With r2SCAN, we obtain for the MnCo$_{7}$ (111) surface in Fm$\bar{3}$m a surface energy of 2.42 J/m2. Calculations on the Lu$_{3}$Ag$_{2}$Zn$_{2}$ (107) surface in I4/mmm with r2SCAN yield a surface energy of 1.31 J/m2. Calculations on the LaAs$_{2}$ (101) surface in P2$_{1}$/c with PBEsol yield a surface energy of 0.65 J/m2. With r²SCAN+rVV10, we obtain for the PbSn$_{3}$Te$_{4}$ (110) surface in Pm$\bar{3}$m a surface energy of 0.40 J/m2. With r2SCAN, we obtain for the Mg$_{3}$BeGa$_{8}$Te$_{16}$ (110) surface in P$\bar{4}$ a surface energy of 0.40 J/m2. Calculations on the (001) surface of LiSrCaMg2AlN4 in P21/m with r2SCAN yield a surface energy of 1.19 J/m2. With r2SCAN, we obtain for the RhPt$_{6}$Ge (111) surface in Fm$\bar{3}$m a surface energy of 1.56 J/m2. With r2SCAN, we obtain for the Y$_{2}$Mn$_{3}$Al$_{9}$ (001) surface in Cmcm a surface energy of 1.42 J/m2. Calculations on the (100) surface of NiIn14Ge6S28 in P-1 with r2SCAN yield a surface energy of 0.29 J/m2. Calculations on the NaCuTiO$_{3}$ (11$\bar{1}$) surface in C2/m with r2SCAN yield a surface energy of 0.51 J/m2. With r2SCAN, we obtain for the (11$\bar{1}$) facet of bismite (Bi$_{2}$O$_{3}$) a surface energy of 0.35 J/m2. Calculations on the Ba$_{7}$Ge$_{2}$S$_{6}$ (503) surface in Imm2 with r2SCAN yield a surface energy of 0.37 J/m2.